With a mean-field microkinetic model on RPBE//rev-vdW-DF2 (worse than guessing on published processes), we obtain for Ir thermal ALD on Ir(111) with IrH(CO)4 as the precursor and NH3 as the co-reactant (doses: 10 Pa for 2 s then 100 Pa for 10 s, with 5 s purges) (remark: this model missed its lab check; the model has no sink for the precursor's carbon, so any that stays limits growth; unlimited, CVD-like growth from an endless supply of gas) a net number of Ir atoms deposited per unit area per cycle at 100 °C of 5.0 atoms/nm², a net number of Ir atoms deposited per unit area per cycle at 200 °C of 2100 atoms/nm², a net number of Ir atoms deposited per unit area per cycle at 300 °C of 120000 atoms/nm² and a net number of Ir atoms deposited per unit area per cycle at 400 °C of 120000 atoms/nm².

With a mean-field microkinetic model on r2SCAN+rVV10//rev-vdW-DF2 (worse than guessing on published processes), we obtain for thermal atomic layer deposition of IrSi from cyclopentadienyliridium dicarbonyl and then SiH4 on the silicon-terminated IrSi(011) surface (lattice parameters b < a < c) (doses: 10 Pa for 2 s then 100 Pa for 10 s, with 5 s purges) (remark: this model missed its lab check; growth from the precursor alone may be false; the precursor already loosens a ligand as it lands; the model has no sink for the precursor's carbon, so any that stays limits growth; no growth of IrSi, with solid SiC favoured; that may be false, as this functional puts deposition too far uphill; not yet steady) a net number of Ir atoms deposited per unit area per cycle at 200 °C of 0.00 atoms/nm² and a net number of Si atoms deposited per unit area per cycle at 200 °C of 0.00 atoms/nm².